DFT results

crystal, space group, method, surface energy [J/m²]
CuO2Rb(110) surface, "Cmcm, no. 63", r²SCAN, 0.21